Calculated properties

Rh(CH₃)(PF₃)₂* dissociation into Rh(PF₃)₂* and CH₃* on Rh(100) by harmonic transition-state theory on RPBE//rev-vdW-DF2 (remark: a ligand is bound by another atom than usual; the barrier may be far too high, as the path may not begin at the reactant's lowest pose) => log10 kb (s⁻¹ per site, unit coverages) at 300 °C 11.5
splitting of adsorbed CH₂ into adsorbed CH and one hydrogen adatom on Si-terminated TaSi₂(10-12) with silicon predeposited at an areal density of 15.7 atoms/nm², lateral cell area: 1.53 nm² by harmonic transition-state theory on optB88-vdW//rev-vdW-DF2 (remark: the same calculation in rev-vdW-DF2 missed its lab check on clean surfaces' barriers; the surface itself rearranges; the layer rearranges into a higher form than its reference, and a lower one may exist; an adsorbed state may be short-lived; the layer has a lower arrangement that the search missed; the barrier may be too high, as the path starts above the reactants' lowest state; the layer is metastable; only an estimate, as no saddle converged) => log10 kb (s⁻¹ per site, unit coverages) at 300 °C -1.2
HCl* + O* → OH* + Cl* on an Si/Ti-terminated Ti₅Si₃(0001) slab by harmonic transition-state theory on rev-vdW-DF2 (remark: this method missed its lab check on barriers; the program warned about an electronic state) => log10 kb (s⁻¹ per site, unit coverages) at 300 °C 1.0
NH₃* → NH₂* + H*, Ru(0001), 3.1 Me-amd nm⁻² precoverage, 1.59 nm² cell, Me-amd: N,N'-dimethylacetamidinate by harmonic transition-state theory on RPBE//rev-vdW-DF2 => log10 kb (s⁻¹ per site, unit coverages) at 300 °C -0.3, log10 of the unblocked reaction probability per gas-surface encounter at 300 °C (no blocking by the layer) -15.3
dissociation of Ru(CH₃CH(CH₂)CH₃)Cl(CO)₃* into RuCl(CO)₃* and CH₃CH(CH₂)CH₃* on Al/Ru-terminated RuAl(110) by harmonic transition-state theory on r2SCAN+rVV10//rev-vdW-DF2 (remark: the same calculation in rev-vdW-DF2 missed its lab check on barriers; only an estimate, as no saddle converged; the slab's lower magnetic state isn't used) => log10 kb (s⁻¹ per site, unit coverages) at 300 °C -7.8
reaction Ir(cod)(Cp)* → Ir(cyclo[CCH₂CH₂CHCHCH₂CH₂CH])(Cp)* + H* on Ir(211), cod: 1,5-cyclooctadiene by harmonic transition-state theory on optB88-vdW//rev-vdW-DF2 (remark: the same calculation in rev-vdW-DF2 missed its lab check on barriers; the barrier may be far too high, as the path may not begin at the reactant's lowest pose) => log10 kb (s⁻¹ per site, unit coverages) at 300 °C -7.7
reaction MoCl₅* + SiH₃* → MoCl₄* + SiH₃Cl* on the Si-terminated Mo₅Si₃(110) surface by harmonic transition-state theory on RPBE//rev-vdW-DF2 (remark: a bond is so stretched that an adsorbate may be little more than its pieces; a much lower path may exist; only an estimate, as no saddle converged; further bonds break past the saddle) => log10 kb (s⁻¹ per site, unit coverages) at 300 °C -12.2
dissociation of AlH(CH₃)₂* into AlH(CH₃)* and CH₃* on the Al-terminated Al₃Ti(110) slab precovered by N(CH₃)₂ at 3.6 per nm², lateral cell area: 1.4 nm² by harmonic transition-state theory on RPBE//rev-vdW-DF2 (remark: the layer rearranges into a higher form than its reference, and a lower one may exist; the saddle has no imaginary mode on a rigid slab) => log10 kb (s⁻¹ per site, unit coverages) at 300 °C 6.9
Ta(NH)Cl₄* decomposition to TaCl₄* and NH* over the N-terminated (10-11) facet of epsilon-TaN by harmonic transition-state theory on r2SCAN+rVV10//rev-vdW-DF2 (remark: the same calculation in rev-vdW-DF2 missed its lab check on barriers; the saddle has no imaginary mode on a rigid slab; the barrier may be too low, as DFT didn't follow the whole path) => log10 kb (s⁻¹ per site, unit coverages) at 300 °C -1.4
elementary step SiH₃CH₃* → CH₃* + SiH₃* over the Si termination of NiSi₂(111) in the presence of preadsorbed chlorine (9.5 atoms/nm²), lateral cell area: 1.15 nm² by harmonic transition-state theory on RPBE//rev-vdW-DF2 (remark: the surface itself rearranges; the layer rearranges into a higher form than its reference, and a lower one may exist; the barrier may be too high, as the path starts above the reactants' lowest state) => log10 kb (s⁻¹ per site, unit coverages) at 300 °C -1.9
the reaction SiH3Cl* → SiH3* + Cl* on Si-terminated NbSi2(10-12) precovered with 5.2 I per nm², 1.53 nm² cell by harmonic transition-state theory on RPBE//rev-vdW-DF2 (remark: the layer rearranges into a higher form than its reference, and a lower one may exist; an adsorbed state may be short-lived; the saddle has no imaginary mode on a rigid slab; the surface itself rearranges) => log10 kb (s⁻¹ per site, unit coverages) at 300 °C 1.7
decomposition of surface-bound BHBr₂ to surface-bound BBr₂ and hydrogen adatom on W(110) by harmonic transition-state theory on rev-vdW-DF2 (remark: this method missed its lab check on barriers) => log10 kb (s⁻¹ per site, unit coverages) at 300 °C 8.5
reaction SiH3CH3* → CH3* + SiH3* on Si-terminated tetragonal MoSi2(112) precovered with 6.5 CH3 per nm², lateral cell area: 1.24 nm² by harmonic transition-state theory on RPBE//rev-vdW-DF2 (remark: the surface itself rearranges; the layer rearranges into a higher form than its reference, and a lower one may exist; the layer has a lower arrangement that the search missed; the barrier may be far too high, as the path may not begin at the reactant's lowest pose; counts from the reactant's rearranged layer; the top may be too high, as its layer is in a higher form than the reactant's; may include a further rebuilding of the surface) => log10 kb (s⁻¹ per site, unit coverages) at 300 °C -5.5
decomposition of surface-bound CoH(PF₃)₃ to surface-bound Co(PF₃)₃ and hydrogen adatom on Co(0001) by harmonic transition-state theory on rev-vdW-DF2 (remark: this method missed its lab check on barriers; a bond is so stretched that an adsorbate may be little more than its pieces; a ligand is bound by another atom than usual) => log10 kb (s⁻¹ per site, unit coverages) at 300 °C 7.8
CNH* → NH* + C* on θ-CuAl₂(101) (Al/Cu termination) by harmonic transition-state theory on r2SCAN+rVV10//rev-vdW-DF2 (remark: the same calculation in rev-vdW-DF2 missed its lab check on barriers; the surface itself rearranges) => log10 kb (s⁻¹ per site, unit coverages) at 300 °C -0.4
reaction Ir(CH2CHCH2)(CH2CCH2)* → Ir(CH2CHCH2)* + CH2CCH2* on Si-terminated IrSi(011) (axes b < a < c) precovered with 15.3 Si per nm², lateral cell area: 1.57 nm² by harmonic transition-state theory on RPBE//rev-vdW-DF2 (remark: the surface itself rearranges; an adsorbed state may be short-lived; the saddle has no imaginary mode on a rigid slab; the layer is metastable; the saddle is mainly another motion than the bond's breaking) => log10 kb (s⁻¹ per site, unit coverages) at 300 °C -6.0
the reaction SiH2I2* → SiH2I* + I* on Ni/Si-terminated NiSi(111) precovered with 7.8 Ni per nm², 1.16 nm² cell by harmonic transition-state theory on rev-vdW-DF2 (remark: this method missed its lab check on clean surfaces' barriers; a bond is so stretched that an adsorbate may be little more than its pieces; the path may rise further; only an estimate, as no saddle converged; further bonds break past the saddle) => log10 kb (s⁻¹ per site, unit coverages) at 300 °C 8.8
reaction Ti(N(CH3)2)3(NH3)(Cp)* → Ti(N(CH3)2)3(Cp)* + NH3* on N/Ti-terminated TiN(100) by harmonic transition-state theory on optB88-vdW//rev-vdW-DF2 (remark: the same calculation in rev-vdW-DF2 missed its lab check on barriers; only an estimate, as no saddle converged) => log10 kb (s⁻¹ per site, unit coverages) at 300 °C 7.9
reaction Ni(Cp)* → Ni(cyclo[CCHCHCHCH])* + H* on Ni(111) by harmonic transition-state theory on rev-vdW-DF2 (remark: this method missed its lab check on barriers; an adsorbate's ring lies on the surface, and has nearly left its metal; the barrier may be too low, as DFT didn't follow the whole path) => log10 kb (s⁻¹ per site, unit coverages) at 300 °C 8.3
adsorbed SiHCl₃ → adsorbed SiHCl₂ + adsorbed Cl on Co/Si-terminated CoSi(100) bearing 3.2 Me-amd ligands per nm², 1.56 nm² cell, Me-amd: N,N'-dimethylacetamidinate by harmonic transition-state theory on r2SCAN+rVV10//rev-vdW-DF2 (remark: the same calculation in rev-vdW-DF2 missed its lab check on clean surfaces' barriers; the layer rearranges into a lower form than its reference; the layer has a lower arrangement that the search missed; the barrier may be too low, as DFT didn't follow the whole path; the slab's lower magnetic state isn't used) => log10 kb (s⁻¹ per site, unit coverages) at 300 °C 1.4
Mo–C₆H₆ bond cleavage in adsorbed Mo(C₆H₆), giving Mo* + C₆H₆*, on Mo(321) by harmonic transition-state theory on RPBE//rev-vdW-DF2 => log10 kb (s⁻¹ per site, unit coverages) at 300 °C 10.1
Si₃H₈* → SiH₃SiHSiH₃* + H* step on Ni-terminated δ-Ni₂Si(100), indexed with b < a < c, at an Si precoverage of 13.4 nm⁻², lateral cell area: 1.05 nm² by harmonic transition-state theory on RPBE//rev-vdW-DF2 (remark: the surface itself rearranges) => log10 kb (s⁻¹ per site, unit coverages) at 300 °C -3.9
reaction Ir(EtCp)(cod)* → Ir(cyclo[C(CHCH3)CHCHCHCH])(cod)* + H* on Al/Ir-terminated IrAl(110), cod: 1,5-cyclooctadiene by harmonic transition-state theory on rev-vdW-DF2 (remark: this method missed its lab check on barriers; an adsorbate's ring lies on the surface, and has nearly left its metal) => log10 kb (s⁻¹ per site, unit coverages) at 300 °C -6.1
Rh(CO)₂* dissociation to Rh(CO)* and CO* on Al–Rh-terminated RhAl(110) with an adlayer of 11.9 Al atoms nm⁻², lateral cell area: 1.01 nm² by harmonic transition-state theory on RPBE//rev-vdW-DF2 (remark: the surface itself rearranges; the barrier may be too high, as the path starts above the reactants' lowest state) => log10 kb (s⁻¹ per site, unit coverages) at 300 °C 5.7